Computed values

Rb₂SrMgBi₂ (P-4m2) by PBE0 => bulk modulus K 18 GPa
SnGeSi4 (P3m1) by PET-OMAD-S (machine-learned potential) => enthalpy of formation 0.09 eV atom⁻¹
Mg₂Mn₂Ti (I4/mmm) by r2SCAN+SOC (remark: doubtful) => density of states N(E) averaged over approximately EF ± 0.2 eV 0.587 states/eV per atom, maximum site-projected spin moment 3.615 μB, maximum absolute local orbital moment 0.011 μB
ordered Sn₀.₅Si₂.₅N₄ (Pm) by r2SCAN+D3(BJ)-ATM (remark: doubtful: it includes the strain energy of another functional's geometry) => enthalpy of formation -0.98 eV atom⁻¹
NaAgTe (F-43m) by PET-MAD-S 1.6 (machine-learned potential) => GH 11.71 GPa, Hill Young's modulus EH 31.44 GPa, second-order elastic constant C11 45.46 GPa, second-order elastic constant C12 27.35 GPa, second-order elastic constant C44 13.90 GPa, polycrystalline Poisson's ratio ν (Hill average) 0.343
GaB₂P₂Sb (P3m1) by DFT (PBEsol) => bulk modulus K 108 GPa
KLi₂Sb (Fm-3m) by PET-OMat-S (machine-learned potential) => min. optical phonon freq. at Γ (imag. as negative) 115.8 cm^-1
cubic Laves phase ZrCo₂ by MS2 => density of states N(E) averaged over approximately EF ± 0.2 eV 1.244 states/eV per atom
RuRh₂Pt (I4/mmm) by r2SCAN+SOC => volume 14.0 Å^3/atom
BaFe2Si2N (I4/mmm) by MACE-MPA-0 (machine-learned potential) => enthalpy of formation -0.45 eV atom⁻¹
CsBa₂O₆At (R-3) by HISS => computed Eg^dir 4.494 eV, harmonic mean of the directional hole effective masses 1.647 m_e, GH 19.10 GPa, Hill Young's modulus EH 50.51 GPa, second-order elastic constant C11 94.76 GPa, second-order elastic constant C12 44.42 GPa
Hg2SnSiAs4 (I-4), -1% biaxial strain in the (001) plane by r2SCAN meta-GGA => volume 26.0 Å^3/atom